| Formula | Case | Functional | Cd-S bond distance (bond to the leaving group) [Å] | Internuclear separation R(Cd–Br) of the new bond [Å] | new bond–leaving group bond angle [deg] |
|---|---|---|---|---|---|
| intermediate minimum along the reaction coordinate for Cd–S scission by HBr in the water-solvated CdS model cluster Cd(OH)(H<sub>2</sub>O)<sub>2</sub>-SH | 3 further explicit waters, etchant at 1 mol/L, its parts already together, a path on which the metal first binds the new group; at this point: with the bond whole and a new group other than water on the metal | B3LYP-D4/C-PCM | 2.475 | 2.606 | 139 |